## forsterite (magnesium orthosilicate) in Pnma
r2SCAN shifted to the HSE06 gap results
refractive index n along [100] at λ = 589 nm: 1.63
refractive index for 589 nm light polarised parallel to the b-axis: 1.64
refractive index nc at 589 nm: 1.65
measured: refractive index 1.65 (orthorhombic, at 589 nm), refractive index 1.63 (forsterite, at 589 nm, single listed value)

## C12H15N7O2 in P21/m
r2SCAN+rVV10 shifted to the HSE06 gap results
refractive index for 589 nm light polarised parallel to the b-axis: 1.52
refractive index n for 589 nm light polarised at 6° to the c axis: 1.90
n(589 nm) nearly ⊥ bc: 2.04

## C2H7Cl2MnNO2 in C2/c
r2SCAN+U+rVV10 shifted to the HSE06 gap results
refractive index at 589 nm normal to the ab plane: 1.62
refractive index n along [100] at λ = 589 nm: 1.64
refractive index for 589 nm light polarised parallel to the b-axis: 1.72

## NbTlK2O4 in Fmm2
r2SCAN shifted to the HSE06 gap results
refractive index n along [100] at λ = 589 nm: 1.94
refractive index for 589 nm light polarised parallel to the b-axis: 1.88
refractive index nc at 589 nm: 1.84

## CdSb2F8 in C2/m
r2SCAN+rVV10 shifted to the HSE06 gap results
refractive index n for 589 nm light polarised at 12° to the c axis: 1.65
refractive index at 589 nm for light polarized at 29° to a: 1.72
refractive index for 589 nm light polarised parallel to the b-axis: 1.73

## Ba2PN3 in P-1
r2SCAN shifted to the HSE06 gap results
refractive index at 589 nm for light polarized at 3° to a: 2.19
refractive index n for 589 nm light polarised at 32° to the c axis: 2.32
589 nm refractive index along an indicatrix axis inclined at 33° to b: 2.43

## copper diselenite (CuSe2O5) in P21/c
r2SCAN shifted to the HSE06 gap results
refractive index at 589 nm normal to the ab plane: 1.89
refractive index n along [100] at λ = 589 nm: 1.96
refractive index for 589 nm light polarised parallel to the b-axis: 1.98

## TlK6F12 in R-3
r2SCAN shifted to the HSE06 gap results
no(589 nm): 1.46
refractive index nc at 589 nm: 1.44